Task: estimate the rev-vdW-DF2 with HSE06 band edges result for the point defect Al_Sr in cubic strontium titanium trioxide (each chemical potential set to the energy per atom of the pure element) (remark: not checked against measurements).
Answer: formation energy ΔEf with the Fermi level at the center of the bandgap 1.53 eV and thermodynamically stable charge state at EF = E_VBM + Eg/2 1 e

Task: estimate the r2SCAN with HSE06 band edges result for the point defect Sn_Nb in ferroelectric lithium metaniobate (each chemical potential set to the energy per atom of the pure element) (remark: not checked against measurements).
Answer: formation energy ΔEf with the Fermi level at the center of the bandgap 5.01 eV and thermodynamically stable charge state at EF = E_VBM + Eg/2 -1 e

Task: estimate the HSE06 result for the point defect Ta_In in ordered In0.125Al0.875N (space group Cm) (ordered compound, μi set to the pure elements) (remark: a hybrid suits this metal reservoir poorly; not checked against measurements).
Answer: formation energy ΔEf with the Fermi level at the center of the bandgap -1.99 eV, thermodynamically stable charge state at EF = E_VBM + Eg/2 2 e, defect formation energy at the valence band maximum (q = +2) -6.54 eV, defect formation energy at the valence band maximum (q = +1) -3.17 eV and defect formation energy at the valence band maximum (q = 0) 0.97 eV

Task: estimate the rev-vdW-DF2 with HSE06 band edges result for the point defect Sn_In in cubic diindium trioxide (8a site, 6-fold coordinated by O, average neighbour distance 2.18 Å, with elemental reservoirs) (remark: not checked against measurements).
Answer: formation energy ΔEf with the Fermi level at the center of the bandgap -1.52 eV and thermodynamically stable charge state at EF = E_VBM + Eg/2 1 e

Q: What does r2SCAN with HSE06 band edges give for the point defect Cl_O in zircon-type hafnium(IV) silicate (each chemical potential set to the energy per atom of the pure element) (remark: not converged with the cell's size; not checked against measurements)?
A: The formation energy ΔEf with the Fermi level at the center of the bandgap is 5.10 eV and the thermodynamically stable charge state at EF = E_VBM + Eg/2 is 1 e.

Q: What does rev-vdW-DF2 with HSE06 band edges give for the point defect O_i in c-boron monophosphide (each chemical potential set to the energy per atom of the pure element) (remark: a lower state may be missing; not checked against measurements)?
A: The formation energy ΔEf with the Fermi level at the center of the bandgap is -0.11 eV and the thermodynamically stable charge state at EF = E_VBM + Eg/2 is 0.00 e.

Task: estimate the HSE06 result for interstitial F in monoclinic HfO2 (space group P21/c) (with the pure elements as reservoirs) (remark: a lower state may be missing; not checked against measurements).
Answer: formation energy ΔEf with the Fermi level at the center of the bandgap -1.20 eV, thermodynamically stable charge state at EF = E_VBM + Eg/2 -1 e and defect formation energy at the valence band maximum (q = -1) 1.65 eV

Q: What does r2SCAN with HSE06 band edges give for interstitial W in ScAl7N8 (space group Cm) (an ordered alloy, with the pure elements as reservoirs) (remark: a lower state may be missing; not checked against measurements)?
A: The formation energy ΔEf with the Fermi level at the center of the bandgap is 8.35 eV and the thermodynamically stable charge state at EF = E_VBM + Eg/2 is 2 e.

Q: What does rev-vdW-DF2 with HSE06 band edges give for the point defect Cu_i in zinc-blende gallium monophosphide (each chemical potential set to the energy per atom of the pure element) (remark: a lower state may be missing; not checked against measurements)?
A: The formation energy ΔEf with the Fermi level at the center of the bandgap is 1.81 eV and the thermodynamically stable charge state at EF = E_VBM + Eg/2 is 1 e.

Task: estimate the HSE06 result for C on Se's site in zinc-blende ZnSe (space group F-43m) (with the pure elements as reservoirs) (remark: not checked against measurements).
Answer: formation energy ΔEf with the Fermi level at the center of the bandgap 5.82 eV, thermodynamically stable charge state at EF = E_VBM + Eg/2 -1 e, defect formation energy at the valence band maximum (q = 0) 6.54 eV, defect formation energy at the valence band maximum (q = -1) 7.03 eV and defect formation energy at the valence band maximum (q = -2) 8.28 eV

Task: estimate the HSE06 result for Ge on Be's site in wurtzite BeO (space group P63mc) (with the pure elements as reservoirs) (remark: not checked against measurements).
Answer: formation energy ΔEf with the Fermi level at the center of the bandgap 8.04 eV, thermodynamically stable charge state at EF = E_VBM + Eg/2 2 e, defect formation energy at the valence band maximum (q = +2) -1.52 eV, defect formation energy at the valence band maximum (q = 0) 8.55 eV, defect formation energy at the valence band maximum (q = -1) 15.90 eV and defect formation energy at the valence band maximum (q = -2) 23.56 eV

Task: estimate the rev-vdW-DF2 with HSE06 band edges result for the point defect Cu_Ta in orthorhombic tritantalum pentanitride (8f Wyckoff site, 6 N neighbours at a mean 2.09 Å, elemental reservoirs) (remark: not checked against measurements).
Answer: formation energy ΔEf with the Fermi level at the center of the bandgap 7.50 eV and thermodynamically stable charge state at EF = E_VBM + Eg/2 2 e

Q: What does HSE06 give for Co on Cd's site in wurtzite CdS (space group P63mc) (with the pure elements as reservoirs) (remark: a hybrid suits this metal reservoir poorly; not checked against measurements)?
A: The formation energy ΔEf with the Fermi level at the center of the bandgap is -0.28 eV, the thermodynamically stable charge state at EF = E_VBM + Eg/2 is 0.00 e and the defect formation energy at the valence band maximum (q = 0) is -0.28 eV.

Q: What does r2SCAN with HSE06 band edges give for the point defect Au_i in 3C-carborundum (each chemical potential set to the energy per atom of the pure element) (remark: a lower state may be missing; not checked against measurements)?
A: The formation energy ΔEf with the Fermi level at the center of the bandgap is 9.36 eV and the thermodynamically stable charge state at EF = E_VBM + Eg/2 is 1 e.

Q: What does rev-vdW-DF2 with HSE06 band edges give for the point defect F_i in hexagonal lanthanum sesquioxide (each chemical potential set to the energy per atom of the pure element) (remark: a lower state may be missing; not checked against measurements)?
A: The formation energy ΔEf with the Fermi level at the center of the bandgap is -3.46 eV and the thermodynamically stable charge state at EF = E_VBM + Eg/2 is -1 e.

Task: estimate the rev-vdW-DF2 with HSE06 band edges result for the point defect Mo_i in anatase titanium(IV) oxide (space group I4_1/amd) (each chemical potential set to the energy per atom of the pure element) (remark: a lower state may be missing; an unsure finite-size correction; not checked against measurements).
Answer: formation energy ΔEf with the Fermi level at the center of the bandgap -3.69 eV and thermodynamically stable charge state at EF = E_VBM + Eg/2 6 e

Q: What does HSE06 give for the point defect Ge_In in zinc-blende indium monoantimonide (each chemical potential set to the energy per atom of the pure element) (remark: an unsure finite-size correction; not checked against measurements)?
A: The formation energy ΔEf with the Fermi level at the center of the bandgap is 0.80 eV, the thermodynamically stable charge state at EF = E_VBM + Eg/2 is 1 e and the defect formation energy at the valence band maximum (q = +1) is 0.62 eV.

Task: estimate the r2SCAN with HSE06 band edges result for the point defect C_As in CuAu-I Ga0.5Al0.5As (ordered compound, μi set to the pure elements) (remark: not checked against measurements).
Answer: formation energy ΔEf with the Fermi level at the center of the bandgap 2.12 eV and thermodynamically stable charge state at EF = E_VBM + Eg/2 -1 e

Q: What does r2SCAN with HSE06 band edges give for Hf on B's site in BN (space group F-43m) (with the pure elements as reservoirs) (remark: not converged with the cell's size; not checked against measurements)?
A: The formation energy ΔEf with the Fermi level at the center of the bandgap is 8.13 eV and the thermodynamically stable charge state at EF = E_VBM + Eg/2 is 1 e.

Task: estimate the r2SCAN with HSE06 band edges result for the point defect Si_Al in Al7BN8 (space group Cm) (chemically ordered alloy, 4b position with a first shell of 4 N at a mean radius of 1.88 Å, each μ fixed at its elemental-phase value) (remark: a lower state may be missing; not checked against measurements).
Answer: formation energy ΔEf with the Fermi level at the center of the bandgap 0.05 eV and thermodynamically stable charge state at EF = E_VBM + Eg/2 1 e

Task: estimate the HSE06 result for interstitial As in cubic Sc2O3 (space group Ia-3) (with the pure elements as reservoirs) (remark: a lower state may be missing; not checked against measurements).
Answer: formation energy ΔEf with the Fermi level at the center of the bandgap 5.14 eV, thermodynamically stable charge state at EF = E_VBM + Eg/2 1 e, defect formation energy at the valence band maximum (q = +3) -3.40 eV and defect formation energy at the valence band maximum (q = +1) 2.28 eV

Task: estimate the r2SCAN with HSE06 band edges result for the point defect Cu_Si in α-quartz silicon(IV) oxide (each chemical potential set to the energy per atom of the pure element) (remark: not checked against measurements).
Answer: formation energy ΔEf with the Fermi level at the center of the bandgap 9.33 eV and thermodynamically stable charge state at EF = E_VBM + Eg/2 -1 e

Q: What does r2SCAN+rVV10 with HSE06 band edges give for the point defect B_i in ordered InAs0.25P0.75 (space group P-43m) (ordered compound, μi set to the pure elements) (remark: a lower state may be missing; not checked against measurements)?
A: The formation energy ΔEf with the Fermi level at the center of the bandgap is 3.18 eV and the thermodynamically stable charge state at EF = E_VBM + Eg/2 is 1 e.

Task: estimate the r2SCAN+rVV10 with HSE06 band edges result for interstitial C in cristobalite-like GeSe2 (space group I-42d) (with the pure elements as reservoirs) (remark: a lower state may be missing; not checked against measurements).
Answer: formation energy ΔEf with the Fermi level at the center of the bandgap 2.97 eV and thermodynamically stable charge state at EF = E_VBM + Eg/2 0.00 e

Task: estimate the HSE06 result for the point defect Sn_Ge in α-germanium(II) selenide (each chemical potential set to the energy per atom of the pure element) (remark: not checked against measurements).
Answer: formation energy ΔEf with the Fermi level at the center of the bandgap -0.39 eV, thermodynamically stable charge state at EF = E_VBM + Eg/2 0.00 e and defect formation energy at the valence band maximum (q = 0) -0.39 eV

Task: estimate the r2SCAN with HSE06 band edges result for the point defect Pt_Mg in periclase (magnesium monoxide) (each chemical potential set to the energy per atom of the pure element) (remark: not checked against measurements).
Answer: formation energy ΔEf with the Fermi level at the center of the bandgap 7.46 eV and thermodynamically stable charge state at EF = E_VBM + Eg/2 1 e

Q: What does HSE06 give for Mg on Cd's site in wurtzite CdSe (space group P63mc) (with the pure elements as reservoirs) (remark: not checked against measurements)?
A: The formation energy ΔEf with the Fermi level at the center of the bandgap is -1.33 eV, the thermodynamically stable charge state at EF = E_VBM + Eg/2 is 0.00 e and the defect formation energy at the valence band maximum (q = 0) is -1.33 eV.

Task: estimate the rev-vdW-DF2 with HSE06 band edges result for Al on Li's site in ferroelectric LiTaO3 (space group R3c) (with the pure elements as reservoirs) (remark: not checked against measurements).
Answer: formation energy ΔEf with the Fermi level at the center of the bandgap -2.61 eV and thermodynamically stable charge state at EF = E_VBM + Eg/2 2 e

Task: estimate the HSE06 result for the point defect F_O in corundum (aluminum(III) oxide) (each chemical potential set to the energy per atom of the pure element) (remark: not checked against measurements).
Answer: formation energy ΔEf with the Fermi level at the center of the bandgap 0.61 eV, thermodynamically stable charge state at EF = E_VBM + Eg/2 1 e and defect formation energy at the valence band maximum (q = +1) -3.45 eV

Q: What does HSE06 give for the point defect Cr_i in α-germanium(II) telluride (space group R3m) (each chemical potential set to the energy per atom of the pure element) (remark: a lower state may be missing; a hybrid suits this metal reservoir poorly; not checked against measurements)?
A: The formation energy ΔEf with the Fermi level at the center of the bandgap is 0.92 eV, the thermodynamically stable charge state at EF = E_VBM + Eg/2 is 1 e, the defect formation energy at the valence band maximum (q = +2) is 0.51 eV, the defect formation energy at the valence band maximum (q = +1) is 0.55 eV and the defect formation energy at the valence band maximum (q = 0) is 1.27 eV.

Q: What does HSE06 give for Pb on Ge's site in diamond-cubic Ge (space group Fd-3m) (with the pure elements as reservoirs) (remark: an unsure finite-size correction; not checked against measurements)?
A: The formation energy ΔEf with the Fermi level at the center of the bandgap is 0.99 eV, the thermodynamically stable charge state at EF = E_VBM + Eg/2 is 0.00 e and the defect formation energy at the valence band maximum (q = 0) is 0.99 eV.

Q: What does HSE06 give for the point defect P_Zr in orthorhombic lead(II) zirconate (each chemical potential set to the energy per atom of the pure element) (remark: a hybrid suits this metal reservoir poorly; not checked against measurements)?
A: The formation energy ΔEf with the Fermi level at the center of the bandgap is 4.21 eV, the thermodynamically stable charge state at EF = E_VBM + Eg/2 is 1 e, the defect formation energy at the valence band maximum (q = +1) is 2.27 eV and the defect formation energy at the valence band maximum (q = -1) is 8.88 eV.